First-principles data

## AcBr3 (actinium tribromide) (R-3c)
r2SCAN, without spin-orbit coupling, over all directions results
mean electron effective mass: 0.92 m_e

## Zr3BeB5 (0001) surface (P-6m2)
r²SCAN results
surface energy: 3.3 J/m2

## MgIn2N2 (R-3m)
r2SCAN+rVV10 results
bulk modulus: 118 GPa

## AcHO (Pnma)
r²SCAN results
lattice thermal conductivity along a at 300 K by the Boltzmann equation in r2SCAN: 6.39 W/(m K)
lattice thermal conductivity along b at 300 K by the Boltzmann equation in r2SCAN: 9.95 W/(m K)
lattice thermal conductivity along c at 300 K by the Boltzmann equation in r2SCAN: 9.03 W/(m K)
free path beyond which half of the heat is carried at 300 K by the Boltzmann equation in r2SCAN: 34.6 nm
mean lattice thermal conductivity with one isotope of each element at 300 K by the Boltzmann equation in r2SCAN: 8.46 W/(m K)
share of the heat-carrying phonons' scattering that is by four-phonon collisions at 300 K by the Boltzmann equation in r2SCAN: 6.5 %

## SrPt4As6 (R-3), temperature: 600, bands: hse06, carriers: electrons, doping: 19
strained cells' levels (r2SCAN, without spin-orbit coupling) results
electrons' deformation potential: 3.3 eV

## CaMg30TiO32 (P4/mmm)
r2SCAN+U results
volume: 10 Å³/atom

## FeO (ferrous oxide) (Ama2), double counting: following, bands: pbesol, kelvin: 600, wavelength: 633
PBEsol+DMFT at 600 K with no U on the anions results
gap of the paramagnet in DMFT's optics: 0.3 eV
reflectance at 633 nm by DMFT: 13 %
absorption coefficient at 633 nm by DMFT: 2.2 per μm
photon energy at which an insulator's absorption reaches 5 per μm by DMFT: 2.8 eV
solar absorptance of a 200 nm film by DMFT: 30 %

## NiTiGe2O7 (P1)
r2SCAN+U results
volume: 11 Å³/atom

## La3S4 (Cmmm)
r²SCAN results
density: 4.41 g/cm³
energy above competing phases: 97 meV/atom
cohesive energy: 5.76 eV/atom
states at Fermi level: 0.32 per eV per atom
lab value: La3S4 (I-43d): density = 5.44 g/cm³ (x-ray), cohesive energy = 971.2 kcal/mol

## AsTe2 (P-3m1)
r2SCAN+rVV10 results
bulk modulus: 33 GPa

## Ni14O15 (I4/m)
r²SCAN results
bulk modulus: 208 GPa

## RbScTi2O6 (R-3)
PBE0 results
electronic permittivity: 3.26
lowest optical vibration at Γ: 53 cm⁻¹
highest vibration at Γ, with the longitudinal shift: 759 cm⁻¹

## BaW6Te6 (P-6)
r2SCAN+rVV10 results
remark: with spin-orbit coupling
energy above competing phases: 57 meV/atom

## Ta2N (ditantalum nitride) (P42/mnm)
r2SCAN, with independent particles results
film's extinction coefficient k at 365 nm: 2.73
film's refractive index n at 365 nm: 2.64

## Rb14Cu30Au15 (P4/mmm), wavelength: 633, thickness: 10
r²SCAN results
redness a* less yellowness b*: 0.0

## Li5Nb5Rh5Tl2In3 (C2)
r2SCAN+rVV10 results
density: 9.35 g/cm³
energy above competing phases: 51 meV/atom
cohesive energy: 4.54 eV/atom